First-principles data

An O atom (neighbours Ga at 1.88 Å (which has 4 O), Ga at 1.94 Å (4 O), In at 2.19 Å (5 O), In at 2.43 Å (5 O); 2.96 Å from the defect) at an O vacancy holding one H (charge 0; as H on metal; the missing O was bonded to 3 In and 1 Ga; nearest metals Ga at 2.2 Å, In at 2.4 Å, In at 2.5 Å, In at 2.6 Å and Zn at 3.1 Å) in amorphous 1:2:1 indium-gallium-zinc oxide was studied in HSE06 on r2SCAN geometries (remark: a learned potential made the glass; it may ionize in a larger cell; this form is never the stable one in HSE06), where its site-projected s spin magnetisation (PAW sphere) equals 0.013 electrons and its p component of the local spin magnetization in the PAW sphere equals 0.056 electrons.
Within LAK on r2SCAN geometries, an O atom (neighbours Ga at 1.80 Å (which has 4 O), In at 2.12 Å (4 O), Zn at 2.17 Å (4 O), Zn at 2.32 Å (4 O); 2.92 Å from the defect) at an O vacancy (charge +1; the missing O was bonded to 1 In and 2 Zn; nearest metals Zn at 2.0 Å, Zn at 2.3 Å, In at 2.3 Å, Ga at 3.3 Å and Ga at 3.5 Å) in amorphous In-Ga-Zn oxide (In:Ga:Zn = 1:1:2) (remark: a learned potential made the glass; it may ionize in a larger cell; this form is never the stable one in HSE06) is found to have a site-projected s spin magnetisation (PAW sphere) of 0.006 electrons and a p component of the local spin magnetization in the PAW sphere of 0.050 electrons.
Within LAK on r2SCAN geometries, a Zn atom (neighbours O at 1.89, 1.98, 1.99 and 2.04 Å; nearest metal Zn at 2.90 Å; 3.47 Å from the defect) at interstitial H (charge 0; as H on metal; nearest metals Zn at 1.7 Å, Zn at 1.8 Å, Zn at 3.1 Å, Zn at 3.3 Å and Ga at 3.3 Å) in a-GaZnO (Ga:Zn = 1:5) (remark: a learned potential made the glass; the structure isn't a minimum in HSE06; this form is never the stable one in HSE06) is found to have a site-projected s spin magnetisation (PAW sphere) of -0.002 electrons, a p component of the local spin magnetization in the PAW sphere of -0.002 electrons and a d component of the site-projected spin magnetisation (PAW sphere) of 0.011 electrons.
An In atom (neighbours O at 2.03, 2.13, 2.17, 2.22 and 2.35 Å; nearest metal Zn at 2.85 Å; 4.92 Å from the defect) at an O vacancy (charge +1; the missing O was bonded to 2 In and 2 Zn; nearest metals In at 2.0 Å, Zn at 2.1 Å, In at 2.2 Å, Zn at 2.9 Å and Zn at 3.5 Å) in amorphous In-Zn oxide (In:Zn = 1:2) was studied in r2SCAN (remark: a learned potential made the glass; it may ionize in a larger cell; this form is never the stable one in HSE06), where its site-projected s spin magnetisation (PAW sphere) equals 0.004 electrons, its p component of the local spin magnetization in the PAW sphere equals 0.001 electrons and its d component of the site-projected spin magnetisation (PAW sphere) equals 0.001 electrons.
Within LAK on r2SCAN geometries, an O atom (neighbours Zn at 1.95 Å (which has 4 O), In at 2.17 Å (5 O), In at 2.23 Å (6 O), In at 2.23 Å (4 O); 3.13 Å from the defect) at an O vacancy holding one H (charge 0; as H on metal; the missing O was bonded to 2 In and 1 Zn; nearest metals Zn at 1.8 Å, In at 2.1 Å, In at 2.4 Å, Zn at 2.9 Å and Ga at 3.6 Å) in amorphous 2:1:2 indium-gallium-zinc oxide (remark: a learned potential made the glass; this form is never the stable one in HSE06) is found to have a site-projected s spin magnetisation (PAW sphere) of 0.005 electrons and a p component of the local spin magnetization in the PAW sphere of 0.063 electrons.
Within r2SCAN, an H atom (neighbours Ga at 1.63 Å (which has 3 O), In at 2.19 Å (4 O); nearest O at 2.57 and 2.79 Å) at an O vacancy holding one H (charge 0; as H on metal; the missing O was bonded to 1 In and 2 Ga; nearest metals In at 1.9 Å, Ga at 2.0 Å, Ga at 2.3 Å, Ga at 3.2 Å and Ga at 3.6 Å) in a-InGaO (In:Ga = 1:5) (remark: a learned potential made the glass; this form is never the stable one in HSE06) is found to have a site-projected s spin magnetisation (PAW sphere) of 0.046 electrons.
Within LAK on r2SCAN geometries, an In atom (neighbours O at 2.08, 2.21, 2.25, 2.27 and 2.30 Å; nearest metal Ga at 2.76 Å; 2.13 Å from the defect) with the most spin in its sphere at an O vacancy (charge +1; the missing O was bonded to 1 In, 2 Ga and 1 Zn; nearest metals In at 2.1 Å, Ga at 2.4 Å, Zn at 2.6 Å, Ga at 2.8 Å and Zn at 3.2 Å) in amorphous 1:4:1 indium-gallium-zinc oxide (remark: a learned potential made the glass; this form is never the stable one in HSE06) is found to have a site-projected s spin magnetisation (PAW sphere) of 0.123 electrons, a p component of the local spin magnetization in the PAW sphere of 0.087 electrons and a d component of the site-projected spin magnetisation (PAW sphere) of 0.006 electrons.
Within HSE06 on r2SCAN geometries, an O atom (neighbours Zn at 1.93 Å (which has 4 O), Zn at 2.02 Å (4 O), Zn at 2.02 Å (4 O), Zn at 2.18 Å (5 O); 2.42 Å from the defect) with the most spin in its sphere at interstitial H (charge 0; as H on metal; nearest metals Zn at 1.7 Å, Zn at 1.7 Å, Zn at 2.6 Å, Zn at 2.7 Å and Zn at 3.0 Å) in a-InGaZnO4 (cooling rate 270 K/ps) (remark: a learned potential made the glass; this form is never the stable one in HSE06) is found to have a site-projected s spin magnetisation (PAW sphere) of 0.009 electrons and a p component of the local spin magnetization in the PAW sphere of 0.249 electrons.
An H atom (neighbours Zn at 1.73 Å (which has 4 O), Zn at 1.76 Å (4 O); nearest O at 2.44 and 2.47 Å) at interstitial H (charge 0; as H on metal; nearest metals Zn at 1.7 Å, Zn at 1.8 Å, Zn at 2.9 Å, Zn at 3.2 Å and Zn at 3.2 Å) in amorphous In-Zn oxide (In:Zn = 1:5) was studied in HSE06 on r2SCAN geometries (remark: a learned potential made the glass; this form is never the stable one in HSE06), where its site-projected s spin magnetisation (PAW sphere) equals 0.188 electrons.
An H atom (neighbours In at 1.80 Å (which has 4 O), In at 2.35 Å (4 O); nearest O at 2.66 and 2.70 Å) at an O vacancy holding one H (charge 0; as H on metal; the missing O was bonded to 3 In and 1 Ga; nearest metals In at 2.1 Å, In at 2.4 Å, Ga at 2.6 Å, In at 3.0 Å and In at 3.0 Å) in amorphous 4:1:1 indium-gallium-zinc oxide was studied in LAK on r2SCAN geometries (remark: a learned potential made the glass; this form is never the stable one in HSE06), where its site-projected s spin magnetisation (PAW sphere) equals 0.013 electrons.
An O atom (neighbours Zn at 1.90 Å (which has 3 O), Zn at 1.96 Å (4 O), Zn at 2.07 Å (4 O), In at 2.23 Å (6 O); 2.18 Å from the defect) at an O vacancy (charge +1; the missing O was bonded to 1 In and 3 Zn; nearest metals Zn at 1.9 Å, Zn at 2.0 Å, Zn at 2.1 Å, In at 2.2 Å and Zn at 3.1 Å) in a-InZnO (In:Zn = 1:3) was studied in r2SCAN (remark: a learned potential made the glass; it may ionize in a larger cell; this form is never the stable one in HSE06), where its site-projected s spin magnetisation (PAW sphere) equals 0.004 electrons and its p component of the local spin magnetization in the PAW sphere equals 0.050 electrons.
Within HSE06 on r2SCAN geometries, an O atom (neighbours Zn at 1.91 Å (which has 5 O), Zn at 1.94 Å (4 O), In at 2.15 Å (4 O); 2.87 Å from the defect) at an O vacancy (charge +1; the missing O was bonded to 3 In; nearest metals In at 1.5 Å, In at 1.9 Å, In at 3.4 Å, Zn at 3.5 Å and In at 3.5 Å) in amorphous In-Zn oxide (In:Zn = 2:1) (remark: a learned potential made the glass; it may ionize in a larger cell; this form is never the stable one in HSE06) is found to have a site-projected s spin magnetisation (PAW sphere) of 0.006 electrons and a p component of the local spin magnetization in the PAW sphere of 0.057 electrons.
Within r2SCAN, an In atom (neighbours O at 2.11, 2.15, 2.16, 2.18, 2.23 and 2.33 Å; nearest metal In at 3.07 Å; 3.88 Å from the defect) at an O vacancy (charge +1; the missing O was bonded to 2 In and 2 Zn; nearest metals In at 2.1 Å, Zn at 2.2 Å, In at 2.3 Å, Zn at 2.5 Å and Zn at 3.5 Å) in amorphous 2:1:1 indium-gallium-zinc oxide (remark: a learned potential made the glass; it may ionize in a larger cell; this form is never the stable one in HSE06) is found to have a site-projected s spin magnetisation (PAW sphere) of 0.002 electrons, a p component of the local spin magnetization in the PAW sphere of -0.001 electrons and a d component of the site-projected spin magnetisation (PAW sphere) of 0.000 electrons.
A Ga atom (neighbours O at 1.85, 1.87 and 1.89 Å; nearest metal Zn at 2.89 Å; 1.78 Å from the defect) with the most spin in its sphere at an O vacancy holding one H (charge 0; as H on metal; the missing O was bonded to 3 In and 1 Ga; nearest metals Zn at 1.7 Å, Ga at 1.8 Å, In at 2.5 Å, Zn at 2.9 Å and Zn at 3.5 Å) in amorphous 3:1:2 indium-gallium-zinc oxide was studied in r2SCAN (remark: a learned potential made the glass; this form is never the stable one in HSE06), where its site-projected s spin magnetisation (PAW sphere) equals 0.080 electrons, its p component of the local spin magnetization in the PAW sphere equals 0.092 electrons and its d component of the site-projected spin magnetisation (PAW sphere) equals 0.011 electrons.
An In atom (neighbours O at 2.15, 2.18, 2.24, 2.24, 2.24 and 2.27 Å; nearest metal Ga at 3.16 Å; 5.03 Å from the defect) at an O vacancy holding one H (charge 0; as H on metal; the missing O was bonded to 1 In, 2 Ga and 1 Zn; nearest metals In at 1.8 Å, Ga at 2.0 Å, Zn at 2.2 Å, Ga at 2.5 Å and Ga at 3.5 Å) in amorphous 3:2:1 indium-gallium-zinc oxide was studied in r2SCAN (remark: a learned potential made the glass; it may ionize in a larger cell; this form is never the stable one in HSE06), where its site-projected s spin magnetisation (PAW sphere) equals 0.003 electrons, its p component of the local spin magnetization in the PAW sphere equals 0.002 electrons and its d component of the site-projected spin magnetisation (PAW sphere) equals 0.001 electrons.
Within r2SCAN, an H atom (neighbours Ga at 1.56 Å (which has 3 O), Zn at 1.92 Å (3 O); nearest O at 2.51 and 2.71 Å) at an O vacancy holding two H (charge +1; as two H on metals; the missing O was bonded to 1 In, 1 Ga and 2 Zn; nearest metals Ga at 1.7 Å, Zn at 1.9 Å, Zn at 2.3 Å, In at 2.8 Å and Zn at 3.5 Å) in amorphous 1:3:2 indium-gallium-zinc oxide (remark: a learned potential made the glass; this form is never the stable one in HSE06) is found to have a site-projected s spin magnetisation (PAW sphere) of 0.014 electrons.
A Ga atom (neighbours O at 1.86, 1.87, 1.88 and 1.90 Å; nearest metal Ga at 2.90 Å; 2.06 Å from the defect) at an O vacancy (charge +1; the missing O was bonded to 3 Ga; nearest metals Ga at 1.9 Å, Ga at 2.1 Å, Ga at 2.2 Å, Zn at 2.9 Å and Ga at 3.0 Å) in a-GaZnO (Ga:Zn = 5:1) was studied in r2SCAN (remark: a learned potential made the glass; it may ionize in a larger cell; this form is never the stable one in HSE06), where its site-projected s spin magnetisation (PAW sphere) equals 0.012 electrons, its p component of the local spin magnetization in the PAW sphere equals 0.009 electrons and its d component of the site-projected spin magnetisation (PAW sphere) equals 0.004 electrons.
An O atom (neighbours Ga at 1.81 Å (which has 3 O), Ga at 1.86 Å (5 O), Zn at 2.00 Å (4 O); 3.15 Å from the defect) at an O vacancy (charge +1; the missing O was bonded to 2 Ga and 1 Zn; nearest metals Ga at 1.6 Å, Ga at 1.8 Å, Zn at 2.5 Å, Ga at 3.4 Å and Zn at 3.5 Å) in amorphous In-Ga-Zn oxide (In:Ga:Zn = 1:3:6) was studied in r2SCAN (remark: a learned potential made the glass; this form is never the stable one in HSE06), where its site-projected s spin magnetisation (PAW sphere) equals 0.002 electrons and its p component of the local spin magnetization in the PAW sphere equals 0.063 electrons.
Within HSE06 on r2SCAN geometries, an O atom (neighbours Zn at 1.96 Å (which has 4 O), Zn at 1.98 Å (4 O), Zn at 2.15 Å (4 O), In at 2.22 Å (6 O); H at 2.28 Å; 2.28 Å from the defect) at interstitial H (charge 0; as H on metal; nearest metals Zn at 1.7 Å, In at 2.0 Å, Zn at 2.8 Å, Zn at 2.9 Å and Zn at 3.0 Å) in amorphous 2:1:3 indium-gallium-zinc oxide (remark: a learned potential made the glass; the structure isn't a minimum in HSE06; this form is never the stable one in HSE06) is found to have a site-projected s spin magnetisation (PAW sphere) of 0.005 electrons and a p component of the local spin magnetization in the PAW sphere of 0.142 electrons.
Within r2SCAN, an In atom (neighbours O at 2.10, 2.11, 2.12, 2.18 and 2.29 Å; nearest metal Ga at 3.22 Å; 3.1 Å from the defect) at an O vacancy (charge +1; the missing O was bonded to 1 In and 2 Ga; nearest metals In at 2.1 Å, Ga at 2.3 Å, Ga at 2.4 Å, In at 3.1 Å and Ga at 3.5 Å) in a-InGaO (In:Ga = 1:2) (remark: a learned potential made the glass; this form is never the stable one in HSE06) is found to have a site-projected s spin magnetisation (PAW sphere) of 0.005 electrons, a p component of the local spin magnetization in the PAW sphere of 0.001 electrons and a d component of the site-projected spin magnetisation (PAW sphere) of 0.001 electrons.
Within r2SCAN, a Zn atom (neighbours O at 1.95, 2.10 and 2.16 Å; nearest metal Ga at 2.85 Å; 3.02 Å from the defect) with the most spin in its sphere at an O vacancy holding one H (charge 0; as H on metal; the missing O was bonded to 1 Ga and 3 Zn; nearest metals Ga at 1.8 Å, Zn at 2.1 Å, Zn at 2.2 Å, Zn at 3.0 Å and Ga at 3.3 Å) in a-GaZnO (Ga:Zn = 1:2) (remark: a learned potential made the glass; this form is never the stable one in HSE06) is found to have a site-projected s spin magnetisation (PAW sphere) of 0.148 electrons, a p component of the local spin magnetization in the PAW sphere of 0.073 electrons and a d component of the site-projected spin magnetisation (PAW sphere) of -0.011 electrons.
An O atom (neighbours Ga at 2.11 Å (which has 5 O), Ga at 2.13 Å (5 O), Ga at 2.24 Å (6 O); H at 0.979 Å; 0.98 Å from the defect) at interstitial H (charge 0; as a hydroxyl; nearest metals Ga at 2.2 Å, Ga at 2.6 Å, Ga at 2.7 Å, Ga at 2.7 Å and Ga at 2.7 Å) in amorphous Ga2O3 was studied in HSE06 on r2SCAN geometries (remark: a learned potential made the glass; this form is never the stable one in HSE06), where its site-projected s spin magnetisation (PAW sphere) equals 0.004 electrons and its p component of the local spin magnetization in the PAW sphere equals 0.048 electrons.
An In atom (neighbours O at 2.05, 2.15, 2.15, 2.18 and 2.25 Å; nearest metal Zn at 3.00 Å; 5.08 Å from the defect) at an O vacancy (charge +1; the missing O was bonded to 1 In, 1 Ga and 2 Zn; nearest metals Ga at 1.9 Å, Zn at 2.2 Å, Zn at 2.2 Å, In at 2.9 Å and Ga at 3.2 Å) in amorphous 4:2:3 indium-gallium-zinc oxide was studied in HSE06 on r2SCAN geometries (remark: a learned potential made the glass; this form is never the stable one in HSE06), where its site-projected s spin magnetisation (PAW sphere) equals 0.002 electrons, its p component of the local spin magnetization in the PAW sphere equals 0.001 electrons and its d component of the site-projected spin magnetisation (PAW sphere) equals 0.000 electrons.
A Ga atom (neighbours O at 1.81, 1.81, 1.92 and 1.93 Å; nearest metal Zn at 2.85 Å; 3.94 Å from the defect) at an O vacancy (charge +1; the missing O was bonded to 2 Ga and 1 Zn; nearest metals Zn at 1.6 Å, Ga at 1.7 Å, Ga at 2.7 Å, Ga at 3.2 Å and Ga at 3.5 Å) in a-GaZnO (Ga:Zn = 2:1) was studied in r2SCAN (remark: a learned potential made the glass; this form is never the stable one in HSE06), where its site-projected s spin magnetisation (PAW sphere) equals -0.001 electrons, its p component of the local spin magnetization in the PAW sphere equals -0.001 electrons and its d component of the site-projected spin magnetisation (PAW sphere) equals 0.001 electrons.
A Ga atom (neighbours O at 1.81, 1.83 and 1.90 Å; nearest metal Ga at 2.88 Å; 1.77 Å from the defect) with the most spin in its sphere at an O vacancy (charge +1; the missing O was bonded to 1 In and 2 Ga; nearest metals Ga at 1.8 Å, Ga at 1.9 Å, In at 2.3 Å, In at 3.5 Å and Ga at 3.6 Å) in a-InGaO (In:Ga = 1:1) was studied in r2SCAN (remark: a learned potential made the glass; this form is never the stable one in HSE06), where its site-projected s spin magnetisation (PAW sphere) equals 0.057 electrons, its p component of the local spin magnetization in the PAW sphere equals 0.081 electrons and its d component of the site-projected spin magnetisation (PAW sphere) equals 0.012 electrons.
Within LAK on r2SCAN geometries, an O atom (neighbours Zn at 1.99 Å (which has 4 O), In at 2.09 Å (4 O), In at 2.19 Å (5 O), Zn at 2.24 Å (5 O); 2.83 Å from the defect) at an O vacancy (charge +1; the missing O was bonded to 2 In, 1 Ga and 1 Zn; nearest metals Ga at 1.8 Å, In at 2.0 Å, Zn at 2.4 Å, In at 2.7 Å and In at 3.6 Å) in amorphous 5:1:6 indium-gallium-zinc oxide (remark: a learned potential made the glass; this form is never the stable one in HSE06) is found to have a site-projected s spin magnetisation (PAW sphere) of 0.003 electrons and a p component of the local spin magnetization in the PAW sphere of 0.055 electrons.